Task: estimate the r2SCAN with HSE06 band edges result for largely disordered AlPd on amorphous ZrO2 with 7 O/nm² between them (remark: a learned potential made the glass; doubtful).
Answer: hole barrier 3.72 eV

Q: What does r2SCAN with hybrid band edges give for the a-Hf<sub>0.8</sub>Nb<sub>0.2</sub>O<sub>2.1</sub>–4H-SiC interface (remark: a learned potential made the glass)?
A: The hole barrier is 2.27 eV.

Q: What does r2SCAN with HSE06 band edges give for a Ba<sub>3</sub>Rh/a-HfSiO<sub>4</sub> gate stack (remark: a learned potential made the glass; doubtful)?
A: The hole barrier is 5.094 eV.

Q: What does r2SCAN with HSE06 band edges give for crystalline Hf3MoC4 on amorphous Al2O3 (remark: a learned potential made the glass; doubtful)?
A: The hole barrier is 4.31 eV.

Task: estimate the r2SCAN+rVV10 with HSE06 band edges result for the monolayer BiOBr/NbSe<sub>2</sub> interface (remark: this method failed a lab check: a barrier's change between two contacts, against spectra).
Answer: hole barrier 2.23 eV

Q: What does r2SCAN with HSE06 band edges give for a Lu<sub>3</sub>Zn/a-HfO<sub>2</sub> gate stack (remark: a learned potential made the glass; doubtful)?
A: The hole barrier is 4.587 eV.

Q: What does r2SCAN with HSE06 band edges give for a crystalline Nb<sub>3</sub>VN<sub>4</sub>/a-HfO<sub>2</sub> gate stack (remark: a learned potential made the glass; doubtful)?
A: The hole barrier is 4.334 eV.

Task: estimate the r2SCAN+rVV10 with HSE06 band edges result for an orthorhombic CaAg(001) contact on orthorhombic Bi<sub>2</sub>SiO<sub>5</sub>(100) (remark: this method failed a lab check: a barrier's change between two metals on one substrate).
Answer: hole barrier 3.13 eV